DFT results

With DFT (PBEsol), we obtain for Cd2SSe (Pm) (-1% uniaxial strain along [100]) a distance from Cd to its farthest first-shell neighbor of 2.640 Å and a mean strain normal to the load axis of 0.361 %. With DFT (PBEsol), we obtain for Au10CdSn (C2) (+0.75% biaxial strain in the (001) plane) a distance from Cd to its farthest first-shell neighbor of 2.970 Å and a (001) out-of-plane strain of -0.932 %. With rev-vdW-DF2, we obtain for Mg2CdSn5Se8 (Pm) (+0.8% biaxial strain in the (001) plane) a distance from Cd to its farthest first-shell neighbor of 2.754 Å and a (001) out-of-plane strain of -0.439 %. Calculations on Cd2HgF6 (Immm) (-1% biaxial strain in the (100) plane) with DFT-LDA yield a distance from Cd to its farthest first-shell neighbor of 2.317 Å and a (100) out-of-plane strain of 1.333 %.